Simulation summary

quartz (SiO2) [P3221, No. 154], interstitial Ag atom (Ag_{i}) by hybrid DFT (HSE06) (remark: a lower state may be missing; less sure for a partly filled d or f shell; the host's gap may be too narrow; this method missed its lab check) => transition level (+1/-1) above E_v 6.07 eV, transition level (+1/-1) below E_c 1.75 eV
zinc-blende SiGe, interstitial B atom (B_{i}), alloy with ordered site occupancy, spin-only moment 0 μ_B at charge state +1, 1 μ_B at charge state 0, higher-energy metastable configuration at charge state 0 by DD-r²SCAN (remark: one charge is never the lowest (negative U)) => donor level (+1/0) above E_v 0.73 eV, donor ionization energy (+1/0) 0.36 eV
wurtzite GaN [P63mc], interstitial Ti, in its lowest form at each charge by hybrid DFT (HSE06) (remark: not checked against measurements) => triple donor level (+3/+2) above E_v 1.90 eV, dε(+3/+2)/dP, referenced to the VBM -13 meV/GPa, pressure coefficient of E_C − ε(+3/+2) 51 meV/GPa
wurtzite CdS, interstitial Ti atom (Ti_{i}) by DD-RSH-CAM (remark: a lower state may be missing; less sure for a partly filled d or f shell; this method missed its lab check) => triple donor level (+3/+2) above E_v 0.93 eV, triple donor level (+3/+2) below E_c 1.88 eV
substitutional Br on the S site in freestanding 2H-MoS2 monolayer by rev-vdW-DF2 (remark: such values missed their lab check) => donor level (+1/0) above E_v 1.12 eV, donor ionization energy (+1/0) 0.60 eV, CTL (+1/0) w.r.t. vacuum -5.04 eV, acceptor ionization energy (0/-1) 1.98 eV, acceptor level (0/-1) below E_c -0.25 eV, CTL (0/-1) w.r.t. vacuum -4.18 eV
β-Si3N4, Si self-interstitial (Si_{i}), spin magnetic moments of 1 and 0 μB in charge states -3 and -4, respectively, metastable in charge state -4 by HISS (remark: an unsure charge correction; this method missed its lab check) => transition level (-3/-4) above E_v 6.26 eV, transition level (-3/-4) below E_c 0.37 eV
c-Si, interstitial Cu atom (Cu_{i}), ground-state structure at each charge state q by DD-r²SCAN => donor level (+1/0) above E_v 0.93 eV, dε(+1/0)/dP, referenced to the VBM -8 meV/GPa, pressure coefficient of E_C − ε(+1/0) -9 meV/GPa [experiment: Si (Fd-3m): defect level below the conduction band = 0.15 eV (for Cu, donor, interstitial Cu)]
carbon atom replacing tin in a free-standing 1T-SnS2 monolayer by r²SCAN+rVV10 + SOC (remark: such values missed their lab check) => transition level (+2/0) above E_v 0.37 eV, transition level (+2/0) below E_c 1.59 eV, CTL (+2/0) w.r.t. vacuum -6.74 eV
HfZrO4 [Pc, No. 7], Ge-on-Hf substitution (GeHf), atomically ordered alloy, global-minimum geometry for each charge state q by DD-r²SCAN (remark: not checked against measurements) => donor level (+1/0) above E_v 1.06 eV, dε(+1/0)/dP, referenced to the VBM -7 meV/GPa, pressure coefficient of E_C − ε(+1/0) 20 meV/GPa
CuAu-ordered GaAlAs2, interstitial B atom (B_{i}), chemically ordered alloy by r²SCAN with HSE06 band edges (remark: a lower state may be missing) => transition level (+1/-1) above E_v 1.20 eV, transition level (+1/-1) below E_c 0.65 eV
YAl3N4 [Cm, No. 8], Cu-on-Al substitution (CuAl), ordered-alloy cell, site 2a, N coordination number 4, mean interatomic distance to these N atoms 1.96 Å by G0W0 from r²SCAN + r²SCAN relaxation energies (remark: less sure for a partly filled d or f shell; a charge may not be stable; an unsure finite-size correction; the carriers may be the host's own; the host's gap may be too narrow; not converged with the cell's size; not checked against measurements) => transition level (+4/+3) above E_v 0.15 eV
diamond-cubic Ge [Fd-3m, No. 227], substitutional Mn (MnGe), ground-state structure at each charge state q by hybrid DFT (HSE06) => double acceptor level (-1/-2) above E_v 0.36 eV, dε(-1/-2)/dP, referenced to the VBM 16 meV/GPa, pressure coefficient of E_C − ε(-1/-2) 35 meV/GPa [experiment: Ge (Fd-3m): defect level above the valence band = 0.16 eV (for Mn, first level of double acceptor)]
corundum-type Ga2O3, Na-on-Ga substitution (NaGa) by DD-RSH-CAM (remark: a charge may not be stable; the carriers may be the host's own; the host's gap may be too wide) => double donor level (+2/+1) above E_v 1.65 eV, double donor level (+2/+1) below E_c 4.24 eV, donor level (+1/0) above E_v 1.80 eV, donor ionization energy (+1/0) 4.10 eV
wurtzite AlN, K-on-Al substitution (KAl), ground-state structure at each charge state q by hybrid DFT (HSE06) (remark: not checked against measurements) => double acceptor level (-1/-2) above E_v 2.19 eV, dε(-1/-2)/dP, referenced to the VBM 8 meV/GPa, pressure coefficient of E_C − ε(-1/-2) 36 meV/GPa
substrate-free 1L 2H-WSe2 with one Co adatom by dielectric-dependent range-separated hybrid r²SCAN (remark: a charge is only barely stable; such values missed their lab check) => acceptor ionization energy (0/-1) 2.57 eV, acceptor level (0/-1) below E_c 0.01 eV, CTL (0/-1) w.r.t. vacuum -3.20 eV
bixbyite In2O3 [Ia-3], Ni on In's site, on the In site with 6 O neighbours at a mean 2.18 Å, net spin 1 μB at charge 0 and 2 μB at charge -1 by DFT (r2SCAN) (remark: this method missed its lab check) => acceptor ionization energy (0/-1) 1.30 eV, acceptor level (0/-1) below E_c 0.37 eV
Na interstitial in hydrogenated amorphous silicon carbonitride (a-SiCN:H, 39 at.% H), averaged over cells with only the lowest-energy site of each counted by DFT (r2SCAN) (remark: not checked against measurements; the glass is a bond-switching model; charge or spin leaves the guest in some cells) => donor level (+1/0) above E_v 2.85 eV
tetragonal PbTiO3 [P4mm], interstitial As by G0W0 from r²SCAN + r²SCAN relaxation energies (remark: a lower state may be missing; an unsure finite-size correction; the host's gap is unsure; not converged with the cell's size; not checked against measurements) => transition level (+5/+3) above E_v 0.92 eV
ZB InP, interstitial Ti atom (Ti_{i}) by r²SCAN+rVV10 with HSE06 band edges (remark: a lower state may be missing; less sure for a partly filled d or f shell) => double donor level (+2/+1) above E_v 1.14 eV, double donor level (+2/+1) below E_c 0.27 eV
extra aluminum atom in amorphous hydrogenated silicon carbide (a-SiC:H) with H content of 42%, averaged over cells with only the lowest-energy site of each counted by PBEsol on r²SCAN geometries (remark: not checked against measurements; the glass is a bond-switching model) => donor level (+1/0) above E_v 1.32 eV
m-HfO2, Al-on-Hf substitution (AlHf), spin magnetic moments of 1 and 0 μB in charge states 0 and -1, respectively by HISS (remark: the same atoms are lower as another defect; this method missed its lab check) => acceptor ionization energy (0/-1) 1.44 eV, acceptor level (0/-1) below E_c 5.14 eV
O_i in a-In-Zn-O (In:Zn = 5:1), site that at defect charge 0 hosts a peroxo group, with two O–In bonds of 2.11 and 2.17 Å from one O and two of 2.12 and 2.16 Å from the other by hybrid DFT (HSE06) (remark: a learned potential made the glass; not checked against measurements, and a related check on crystals missed; one site in one model; includes a lasting rearrangement of the glass) => transition level (0/-2) above E_v 1.59 eV
WO3 [P21/c, No. 14], interstitial B atom (B_{i}) by DD-RSH-CAM (remark: a lower state may be missing; a less sure level; not converged with the cell's size; this method missed its lab check) => triple donor level (+3/+2) above E_v 2.64 eV, triple donor level (+3/+2) below E_c 1.23 eV, double donor level (+2/+1) above E_v 3.44 eV, double donor level (+2/+1) below E_c 0.43 eV
N on O's site in amorphous In-Ga oxide (In:Ga = 1:2), at an O site originally bonded to Ga at 1.88 Å, Ga at 1.91 Å, Ga at 1.95 Å by hybrid DFT (HSE06) (remark: a learned potential made the glass; not checked against measurements, and a related check on crystals missed; one site in one model) => transition level (+1/-1) above E_v 1.87 eV
Ti adatom on a freestanding GaSe monolayer by rev-vdW-DF2 (remark: the same atoms are lower as another defect; such values missed their lab check) => donor level (+1/0) above E_v 0.40 eV, donor ionization energy (+1/0) 1.46 eV, CTL (+1/0) w.r.t. vacuum -5.62 eV
trigonal YOF, S-on-O substitution (SO) by r²SCAN with HSE06 band edges (remark: the carriers may be the host's own; a charge may not be stable; the host's gap may be too narrow; the carriers probably lie mostly on the host's atoms) => acceptor ionization energy (0/-1) 6.00 eV, acceptor level (0/-1) below E_c 0.64 eV, double acceptor level (-1/-2) above E_v 6.13 eV, double acceptor level (-1/-2) below E_c 0.50 eV
substitutional nitrogen impurity (N_O) in amorphous In-Ga-Zn-O of composition In:Ga:Zn = 4:2:3, site: O, original bonds: O–In 2.07 Å, O–In 2.10 Å, O–In 2.17 Å by DFT (r2SCAN) (remark: a learned potential made the glass; not checked against measurements, and a related check on crystals missed; one site in one model) => transition level (+1/-1) above E_v 0.79 eV
beta-MoSi2, interstitial P atom (P_{i}) by r²SCAN with HSE06 band edges + a hydrogenic model with r²SCAN's band mass (remark: an unsure finite-size correction; a lower state may be missing; this method missed its lab check) => acceptor ionization energy (0/-1) 0.00 eV, acceptor level (0/-1) below E_c 0.54 eV
GaAl7N8 [Cm, No. 8], H-on-N substitution (HN), at the 4b lattice site of an ordered alloy, surrounded by 3 aluminum and 1 gallium atoms averaging 1.90 Å from the site by hybrid DFT (HSE06) (remark: the host's gap may be too narrow) => transition level (+2/0) above E_v 2.92 eV, transition level (+2/0) below E_c 2.31 eV, acceptor ionization energy (0/-1) 4.48 eV, acceptor level (0/-1) below E_c 0.75 eV
Ti adatom on a freestanding GaS monolayer by rev-vdW-DF2 (remark: such values missed their lab check) => double donor level (+2/+1) above E_v 0.05 eV, double donor level (+2/+1) below E_c 2.38 eV, CTL (+2/+1) w.r.t. vacuum -6.40 eV, donor level (+1/0) above E_v 0.28 eV, donor ionization energy (+1/0) 2.15 eV, CTL (+1/0) w.r.t. vacuum -6.17 eV
GeAsSe [Pnna, No. 52], interstitial F atom (F_{i}) by hybrid DFT (HSE06) (remark: a lower state may be missing; this method missed its lab check) => transition level (+1/-1) above E_v 1.18 eV, transition level (+1/-1) below E_c 1.13 eV
gamma-InSe [R3m, No. 160], Br-on-Se substitution (BrSe), substitutional site 3a, coordination number 3 with In ligands, mean bond length at the site 2.65 Å by DD-RSH-CAM + a hydrogenic model with r²SCAN's band mass (remark: this method missed its lab check) => donor level (+1/0) above E_v 1.43 eV, donor ionization energy (+1/0) 0.02 eV